Calculated properties

| Compound | Space group | System | Functional | Remark | Surface formation energy [J/m²] |
|---|---|---|---|---|---|
| barium ruthenium germanide BaRu2Ge2 | Fddd | (010) slab, 13.1 Å thick film | r2SCAN | - | 1.57 |
| cesium vanadium chloride CsVCl6 | F-43m | (110) slab, 14.2 Å thick film | PBEsol | - | 0.04 |
| Ru-Pt compound RuPt | P-6m2 | (11-20) slab, 4.1 Å thick film | LDA | doubtful: it includes the strain energy of another functional's geometry | 2.85 |
| MnGaGe | I4/mmm | (100) surface, 7.8 Å film | MACE-MPA-0 (machine-learned potential) | - | 1.13 |
| lanthanum gold sulfide LaAuS2 | Pmma | (001) slab, 11.5 Å thick film | HSE06 | - | 0.26 |
| Cu-Zn-Al compound Cu4Zn4Al | I4/mmm | (110) slab, 11.0 Å thick film | PET-MAD-S 1.6 (machine-learned potential) | - | 1.52 |
| gold indium antimonide Au5In2Sb2 | P-3m1 | (11-20) slab, 8.2 Å thick film | HSE06 | doubtful: it includes the strain energy of another functional's geometry | 0.42 |
| AgCu2 | I4/mmm | (110) surface, 7.7 Å film | SevenNet-l3i5 (machine-learned potential) | - | 1.12 |
| YNi2In | R-3m | (11-20) surface, 6.6 Å film | MACE-MPA-0 (machine-learned potential) | - | 1.20 |
| scandium nickel silicide Sc2Ni2Si | Immm | (100) slab, 5.8 Å thick film | r2SCAN | - | 1.88 |
| Ti-Nb-Ru compound TiNb2Ru3 | P4/mmm | (101) slab, 11.6 Å thick film | r²SCAN+SOC | doubtful: it includes the strain energy of another functional's geometry | 2.58 |
| Mg-Ga compound Mg3Ga | P-6m2 | (11-20) slab, 9.5 Å thick film | r2SCAN | - | 0.76 |